Calculated properties

## V$_{5}$W$_{3}$Re$_{10}$Al$_{2}$(100) in I4/mmm
DFT (r2SCAN) results
surface energy: 3.34 J/m^2

## ordered In$_{0.95}$Al$_{0.05}$Sb$_{0.2}$As$_{0.8}$(1$\bar{1}$1) in P1
DFT (r2SCAN) results
surface energy: 0.48 J/m^2

## HfSe in I41md, (101) surface
r2SCAN+rVV10 results
surface energy: 1.76 J/m^2

## tribarium diarsenate(01$\bar{1}$5) in R$\bar{3}$m
DFT (r2SCAN) results
surface energy: 0.65 J/m^2

## Sr$_{3}$Ta$_{2}$O$_{8}$(11$\bar{3}$) in C2/c
DFT (r2SCAN) results
surface energy: 0.66 J/m^2

## ordered Mg$_{0.5}$Zn$_{0.5}$S(320) in Pna2$_{1}$
DFT (r2SCAN) results
surface energy: 0.56 J/m^2

## ScTi$_{5}$N$_{4}$(2$\bar{2}$1) in P$\bar{1}$
DFT (PBEsol) results
surface energy: 1.93 J/m^2

## Er$_{4}$Mg$_{7}$Ge$_{6}$(31$\bar{4}$) in C2/m
DFT (r2SCAN) results
surface energy: 0.90 J/m^2

## LiGdH$_{2}$O(010) in Pnma
DFT (r2SCAN) results
surface energy: 0.89 J/m^2

## PdHf11O24 in P1, (001) surface
DFT (r2SCAN) results
remark: may be polar
surface energy: 1.33 J/m^2

## Li$_{4}$ZnWO$_{6}$(131) in C2/m
DFT (r2SCAN) results
surface energy: 0.83 J/m^2

## potassium trithiostannate(013) in Pnma
DFT (r2SCAN) results
surface energy: 0.29 J/m^2

## CaZr2O2 in R-3m, (01-18) surface
DFT (r2SCAN) results
surface energy: 1.44 J/m^2

## YFeAl$_{2}$(041) in Cmcm
DFT (r2SCAN) results
surface energy: 1.43 J/m^2

## Ba$_{2}$CuNbO$_{6}$(210) in Fm$\bar{3}$m
DFT (r2SCAN) results
remark: may be polar
surface energy: 1.12 J/m^2

## K$_{2}$PdAs$_{2}$(210) in Cmcm
r2SCAN+rVV10 results
remark: perhaps lowered by a distortion
surface energy: 0.34 J/m^2

## CaNiZn$_{2}$(041) in Cmcm, non-spin-polarized
DFT (r2SCAN) results
surface energy: 0.97 J/m^2

## SrMgSiO$_{4}$(001) in Pnma
DFT (r2SCAN) results
surface energy: 1.31 J/m^2

## Mn$_{2}$Cu$_{2}$Sn$_{3}$(102) in Pnma
DFT (r2SCAN) results
surface energy: 0.88 J/m^2

## Cs$_{4}$TeO$_{5}$(112) in I4
r2SCAN+rVV10 results
surface energy: 0.41 J/m^2

## ordered Hf$_{0.5}$Zr$_{0.5}$Fe$_{2}$Si(112) in P4/mmm, non-spin-polarized
DFT (r2SCAN) results
surface energy: 2.50 J/m^2

## Cs$_{2}$PbSe$_{2}$(010) in P2$_{1}$/c
r2SCAN+rVV10 results
surface energy: 0.25 J/m^2

## NbW3Mo2 in Imma, (011) surface
DFT (r2SCAN) results
surface energy: 3.31 J/m^2

## ZnIn$_{16}$Al$_{14}$SiP$_{32}$(101) in P1
r2SCAN+rVV10 results
surface energy: 1.00 J/m^2